{"compound": "manganese hafnium telluride Mn₂HfTe₄", "space_group": "C2/m", "system": "300 K", "method": "r²SCAN+rVV10", "phononic part of the thermal conductivity [W/mK]": 1.5, "isotopically pure lattice thermal conductivity [W/mK]": 1.5, "polycrystalline lattice thermal conductivity (100 nm grain size) [W/mK]": 1.2, "lattice contribution to the thermal diffusivity [mm²/s]": 1.0, "isochoric heat capacity per unit volume [MJ/(m³ K)]": 1.50, "heat-capacity-weighted mean anharmonic linewidth relative to frequency (%)": 2.8}